DFT results

Task: estimate the MACE-MPA-0 (machine-learned potential) result for trigonal Cu3In2 (P-3m1).
Answer: heat of formation 0.04 eV/atom

Task: estimate the RPA@PBEsol result for CrMn2Pt (P4/mmm) (remark: doubtful: it includes the strain energy of another functional's geometry).
Answer: heat of formation -0.22 eV/atom

Task: estimate the r2SCAN-L result for orthorhombic ReRh2 (Immm).
Answer: heat of formation -0.11 eV/atom

Q: What does r²SCAN give for ScGaN2 (P-3m1)?
A: The heat of formation is -1.18 eV/atom.

Task: estimate the PET-MAD-S 1.6 (machine-learned potential) result for trigonal Mo2C (P-3m1).
Answer: heat of formation -0.09 eV/atom
Measurements on Mo2C (phase not stated) find a formation enthalpy of -11 kcal/mol (298 K, combustion calorimetry).

Task: estimate the HSE06 result for orthorhombic Ge3Pb2C3 (Fmm2).
Answer: heat of formation 1.00 eV/atom

Q: What does HSE06 give for monoclinic SnHgZn3S3Te2 (Cm)?
A: The heat of formation is -0.50 eV/atom.

Task: estimate the LDA result for monoclinic HfTiTe6 (Pm) (remark: doubtful: it includes the strain energy of another functional's geometry).
Answer: heat of formation -0.56 eV/atom

Q: What does r²SCAN give for rhombohedral Zr3BN (R-3)?
A: The heat of formation is -0.98 eV/atom.

Q: What does TM give for cubic Zr3Rh (Pm-3n)?
A: The heat of formation is -0.30 eV/atom.

Task: estimate the vdW-DF2 result for orthorhombic LaNi2SbC (Cmcm).
Answer: heat of formation -0.34 eV/atom

Q: What does r²SCAN give for LaY4LiS8 (I-4)?
A: The heat of formation is -2.33 eV/atom.

Task: estimate the LDA result for orthorhombic CaAg2GeS4 (I222).
Answer: heat of formation -0.86 eV/atom

Q: What does r²SCAN give for CaLaIrIn (Amm2)?
A: The heat of formation is -0.59 eV/atom.

Task: estimate the LDA result for cubic SrSnF6 (Fm-3m) (remark: doubtful: it includes the strain energy of another functional's geometry).
Answer: heat of formation -3.26 eV/atom

Task: estimate the HSE06 result for triclinic LuMoO4F (P-1).
Answer: heat of formation -2.87 eV/atom

Task: estimate the PET-OMAD-S (machine-learned potential) result for cubic ScPtAs (F-43m).
Answer: heat of formation -1.12 eV/atom

Task: estimate the rSCAN result for Li2AuAs (Cmcm) (remark: doubtful: it includes the strain energy of another functional's geometry).
Answer: heat of formation -0.65 eV/atom

Q: What does r²SCAN give for monoclinic Mg2SiTeSe3 (Cm)?
A: The heat of formation is -0.93 eV/atom.

Task: estimate the r²SCAN result for rhombohedral Pb3SnTe4 (R-3m).
Answer: heat of formation -0.45 eV/atom

Q: What does vdW-DF-C09 give for orthorhombic Y3Au3Ag3AlGa2 (Imm2) (remark: doubtful: it includes the strain energy of another functional's geometry)?
A: The heat of formation is -0.57 eV/atom.

Q: What does rev-vdW-DF2 give for cubic LiCu3TiTe4 (P-43m)?
A: The heat of formation is -0.43 eV/atom.

Task: estimate the r2SCAN+SOC result for tetragonal Ra2SeF2 (I4/mmm).
Answer: heat of formation -3.32 eV/atom

Task: estimate the RPA@r2SCAN result for tetragonal NbNiCu (I4mm).
Answer: heat of formation -0.05 eV/atom